First-principles data

Formula	System	Functional	Remark	Result
adatom of vanadium on free-standing monolayer 2H-WS2	-	hybrid DFT (HSE06)	such values missed their lab check	ε(+1/+2) − Ev -0.17 eV; Ec − ε(+1/+2) 2.54 eV; (+2/+1) transition level referenced to vacuum -6.29 eV; ε(0/+1) − Ev 1.56 eV; donor ionization energy (0/+1) 0.80 eV; (+1/0) transition level referenced to vacuum -4.55 eV
[Zr(C6H6O7)(H2O)5]2+ = [Zr(C6H5O7)(H2O)5]+ + H+ (aqueous)	ligand, in any protonation state: citrate	PBE0-D3(BJ)/SMD//B3LYP-D4 with 12 explicit outer waters	the same calculation in ωB97M-V/SMD missed its lab check; the method's mean absolute error on like measurements is 2.2 log units	acid ionization constant (pK_a) at 25 °C -1.4